Simulation summary

Compound	Symmetry	Theory	Result
Mg1 O8 Ti4	F$\bar{4}$3m, #216	r2SCAN	density 3.81 g cm⁻³; energy above the convex hull of competing phases 59 meV/atom; cohesive energy per atom 6.50 eV per atom; total density of states (TDOS) at E$_F$ 0.18 per eV per atom
Ba1 Mn1 Pb1 S4	Fdd2, #43	r2SCAN+rVV10	net spin moment 0.0 μ_B/atom
ZrMoO4	I41/amd	r2SCAN+U	ΔH$_f$ -2.9 eV per atom
B4 Ga8 O18	Cm, #8	r2SCAN	density 4.35 g cm⁻³; energy above the convex hull of competing phases 31 meV/atom; cohesive energy per atom 5.51 eV per atom
Cd1 Cs1 La1 Te3(130) slab	Cmcm, #63	r2SCAN	E$_{surf}$ 0.3 J m-2
C2 F6 Na2 O4 Sb2	C2/c, #15	r2SCAN	shear modulus 16 GPa; Young's modulus 39 GPa
Ni1 Ta1	R$\bar{3}$m, #166	r2SCAN	density 14.26 g cm⁻³; energy above the convex hull of competing phases 28 meV/atom; cohesive energy per atom 6.56 eV per atom; total density of states (TDOS) at E$_F$ 0.80 per eV per atom
zinc-blende InBi	-	derived from the RPA on a second structure type (on r2SCAN's orbitals)	absolute value of the energy difference with respect to the NaCl-type structure in the random-phase approximation 37 meV/atom